According to TASK on r2SCAN geometries, InGaZnO₄:Re (R3m, 11.1% substitution on the In site, [Re] = 1.4×10²¹ cm⁻³) (Ga and Zn ordered into separate layers, periodic impurities in the neutral charge state, lattice vectors from r2SCAN before doping, SOC off) (remark: not checked against measurements) has a mean energy of the majority-spin Re d level in the conduction band relative to the VBM of 5.40 eV, a bottom of the majority-spin Re d level in the conduction band, above the valence band edge of 4.94 eV, an E_top(majority-spin Re d, CB) − E_VBM of 5.81 eV, an occupation of the majority-spin Re d level in the conduction band of 0.0 % and a Re-projected weight of the spin-majority Re d states in the conduction band of 48 %.